Formula & Space group & System & Theory & Remark & Result & measured \\
\hline
(001)-oriented Ruddlesden-Popper Ba$_{2}$PbO$_{4}$ surface & No. 139 & 20.1 Å film & PBE & - & surface formation energy 0.53 J m-2 & - \\
(110)-oriented B2 MgAu surface & - & 6.9 Å film & PBE+D3 & doubtful: it includes the strain energy of another functional's geometry & surface formation energy 1.40 J m-2 & - \\
Cd8ZnHg3S2Se10 & P1 & - & Stillinger-Weber (force field) & - & polycrystalline shear modulus in the Voigt-Reuss-Hill approximation 29.21 GPa; VRH Young's modulus 74.55 GPa; highest zone-center phonon frequency of the computed cell 355.5 cm^-1; enthalpy of mixing ΔH$_{mix}$ from the Cm end members Cd$_{4}$Hg$_{2}$SSe$_{5}$ and Cd$_{4}$Zn$_{2}$SSe$_{5}$ 0.481 meV atom⁻¹; Poisson's ratio (Voigt–Reuss–Hill average) 0.276; speed of sound (longitudinal, polycrystalline) 3.893 km/s & - \\
Si$_{3}$Ge$_{5}$ & No. 215 & neutral V$_{\mathrm{Si}}$ defect, 32-atom cell, Ge-rich & PBEsol & doubtful: it includes the strain energy of another functional's geometry & E$_{f}$ 2.99 eV & - \\
(11$\bar{2}$0)-oriented InGaAlAs$_{3}$ surface & No. 156 & 4.2 Å film & HSE06@PBE & - & calculated band gap E$_{g}$ 2.35 eV & - \\
LaBiScAlO$_{6}$ & No. 82 & - & PBEsol & - & calculated band gap E$_{g}$ 2.33 eV & - \\
ScTaFe & Fmmm & (110) surface, 9.0 Å film & PBE & doubtful & DOS within ~0.2 eV of E$_{F}$ 1.327 states/eV per atom & - \\
(10$\bar{1}$0)-oriented Ga$_{5}$AlN$_{6}$ surface & No. 157 & 14.3 Å film & PBEsol+D3(BJ) & - & valence band maximum below the vacuum level 5.85 eV & - \\
Si$_{6}$CGe$_{5}$ & No. 156 & Sb$_{\mathrm{Ge}}$ defect (site 1 of 5), 1 in 15 & PBEsol & doubtful: it includes the strain energy of another functional's geometry & substitution energy 0.95 eV & - \\
(111)-oriented In surface & No. 229 & 8.6 Å film & PBE & doubtful: it includes the strain energy of another functional's geometry & surface formation energy 0.33 J m-2 & In (I4/mmm): mean surface energy 0.63 J/m² (generally measured just below the melting point) \\
Nb$_{2}$Sn$_{2}$S$_{5}$ClSe$_{2}$ & No. 156 & middle pair & PBE+D3(BJ) & - & DOS within ~0.4 eV of E$_{F}$ 0.291 states/eV per atom & - \\
rock-salt HfC & - & - & PBE & - & Poisson's ratio (Voigt–Reuss–Hill average) 0.193; speed of sound (longitudinal, polycrystalline) 6.223 km/s; aggregate shear-wave velocity V$_{S}$ 3.837 km/s; Debye characteristic temperature from elastic data 541.8 K & Poisson's ratio 0.166 (ceramic), Debye temperature 553 K (from elastic constants, per gram-atom of alloy) \\
BeTe & F-43m & - & PBE+D3(BJ)+SOC & - & volume per atom 22.1 Å³/atom & - \\
BiSbTe3 & R3m & - & SevenNet-l3i5+D3(BJ) (machine-learned potential) & - & volume per atom 32.5 Å³/atom & - \\
(11$\bar{2}$0)-oriented Ga$_{2}$BSbAs$_{2}$ surface & No. 156 & 9.7 Å film & r2SCAN+D3(BJ)-ATM & - & surface formation energy 0.86 J m-2 & - \\
SrGa$_{2}$ & No. 191 & - & r2SCAN & - & lattice constant a 4.308 Å; unit-cell parameter c 4.790 Å & a = 4.344, c = 4.732 Å (AlB2 type) \\